Sr2ScPO6 [Fm-3m]; r2SCAN meta-GGA; lowest optical-branch frequency at the BZ center (negative for an imaginary mode) 141.2 1/cm; average high-frequency dielectric constant 4.017; direction-averaged n(0) 2.004; birefringence (ne − no) 0.000
NbW4Mo [C2/m]; HISS; lowest optical-branch frequency at the BZ center (negative for an imaginary mode) 163.6 1/cm
Y2Ag2Te [P-6m2]; r2SCAN meta-GGA; lowest optical-branch frequency at the BZ center (negative for an imaginary mode) 48.16 1/cm
Ru4Al3In9 [P1]; SevenNet-l3i5 (machine-learned potential); lowest optical-branch frequency at the BZ center (negative for an imaginary mode) 32.20 1/cm
ScIn2AlN4 [Cmmm], at 4.5 gigapascals; DFT (PBEsol); lowest optical-branch frequency at the BZ center (negative for an imaginary mode) 120.6 1/cm
In4P3Sb [P3m1]; DFT (PBEsol); lowest optical-branch frequency at the BZ center (negative for an imaginary mode) 29.94 1/cm
Na2Rh [Fm-3m], at 2 gigapascals; DFT (PBEsol); lowest optical-branch frequency at the BZ center (negative for an imaginary mode) 171.4 1/cm
Au2Br3Cl [Pm]; DFT-LDA (remark: doubtful: it relaxed to a cell whose proportions differ from the given one's by over 8%); lowest optical-branch frequency at the BZ center (negative for an imaginary mode) 19.97 1/cm
CsEuS2 [P6_3/mmc]; r2SCAN meta-GGA; lowest optical-branch frequency at the BZ center (negative for an imaginary mode) 35.65 1/cm
AsSeCl [P3m1], +3% biaxial (0001) strain at constant perpendicular cell length; vdW-DF-C09; lowest optical-branch frequency at the BZ center (negative for an imaginary mode) 102.7 1/cm
Al4PBiSb2 [P-4m2]; PET-OMat-S (machine-learned potential); lowest optical-branch frequency at the BZ center (negative for an imaginary mode) 45.90 1/cm
Cd2ZnS2Te [P3m1]; DFT (PBEsol); lowest optical-branch frequency at the BZ center (negative for an imaginary mode) 30.34 1/cm; lattice thermal conductivity at 300 K, averaged over x, y and z 2.725 W/(m·K); κL (⊥ c, 300 K) 2.808 W/(m·K); lattice contribution to the c-axis thermal conductivity at 300 K 2.559 W/(m·K); average κL at 300 K (isotopically pure) 2.765 W/(m·K)
Pt6SiGe3 [C2/m], -0.8% uniaxial strain along [100]; DFT (PBEsol); lowest optical-branch frequency at the BZ center (negative for an imaginary mode) 50.03 1/cm
Ta5Mo [C2/m]; HSE06 hybrid DFT; lowest optical-branch frequency at the BZ center (negative for an imaginary mode) 104.4 1/cm
TiRh3 [Pm-3m], +1.5% uniaxial strain along [001]; r2SCAN meta-GGA; lowest optical-branch frequency at the BZ center (negative for an imaginary mode) 162.8 1/cm
3R-copper indium oxide, +1.2% [11-20]/[1-100] shear strain; DFT-LDA; lowest optical-branch frequency at the BZ center (negative for an imaginary mode) 124.0 1/cm
Zn6HfO8 [Fm-3m]; HSE06 hybrid DFT; lowest optical-branch frequency at the BZ center (negative for an imaginary mode) 42.74 1/cm
NbCoPd [Imm2]; r2SCAN meta-GGA; lowest optical-branch frequency at the BZ center (negative for an imaginary mode) 145.1 1/cm
BeCdHg3S5 [R3m]; HSE06 hybrid DFT; lowest optical-branch frequency at the BZ center (negative for an imaginary mode) 21.72 1/cm
InAl2P2Sb [I-4m2]; BEEF-vdW; lowest optical-branch frequency at the BZ center (negative for an imaginary mode) 70.85 1/cm
K3GeSe3 [C2/m], -1.2% biaxial strain in the (010) plane; r2SCAN meta-GGA; lowest optical-branch frequency at the BZ center (negative for an imaginary mode) 50.91 1/cm; average high-frequency dielectric constant 4.063; direction-averaged n(0) 2.016
RbCa2O6At [R-3], fixed RbSr2O6At cell; r2SCAN meta-GGA; lowest optical-branch frequency at the BZ center (negative for an imaginary mode) 53.61 1/cm; average high-frequency dielectric constant 3.314; direction-averaged n(0) 1.821
Th3Se3H3IBr2 [Cm]; SevenNet-0+D3(BJ) (machine-learned potential); lowest optical-branch frequency at the BZ center (negative for an imaginary mode) 36.72 1/cm
Ti2MoCu [Fm-3m]; DFT (PBEsol); lowest optical-branch frequency at the BZ center (negative for an imaginary mode) 185.2 1/cm; total EPC strength λ 0.335; electron mean free path at 300 K 5.522 nm
Au4Si [I-42m], under uniaxial strain of -4.5% in the [110] direction, other dimensions fixed; DFT (PBEsol); lowest optical-branch frequency at the BZ center (negative for an imaginary mode) 36.75 1/cm
Hf3Se4Te2 [C2/m], -4.5% biaxial (100) strain at constant perpendicular cell length; r2SCAN+D3(BJ); lowest optical-branch frequency at the BZ center (negative for an imaginary mode) 59.00 1/cm
Sc6WO12 [R-3], +1.8% shear strain between [1-100] and [0001]; r2SCAN meta-GGA; lowest optical-branch frequency at the BZ center (negative for an imaginary mode) 131.6 1/cm
Nb2VRh [P4/mmm], +4.5% biaxial strain in the (001) plane, other dimensions held; DFT (PBEsol); lowest optical-branch frequency at the BZ center (negative for an imaginary mode) 105.5 1/cm
ZrPt2S2Te4 [P3m1], at 1.5 gigapascals; rVV10; lowest optical-branch frequency at the BZ center (negative for an imaginary mode) 28.96 1/cm
NaTlS2 [R3m]; DFT (PBEsol); lowest optical-branch frequency at the BZ center (negative for an imaginary mode) 96.66 1/cm; lattice thermal conductivity at 300 K, averaged over x, y and z 1.430 W/(m·K); κL (⊥ c, 300 K) 1.632 W/(m·K); lattice contribution to the c-axis thermal conductivity at 300 K 1.028 W/(m·K); average κL at 300 K (isotopically pure) 1.431 W/(m·K)
Ru2Si [Fm-3m], at 4 gigapascals; optB88-vdW; lowest optical-branch frequency at the BZ center (negative for an imaginary mode) 194.0 1/cm
tetrafluoroethene [P2_1/c], at 1 gigapascals; HSE06+D3; lowest optical-branch frequency at the BZ center (negative for an imaginary mode) 61.34 1/cm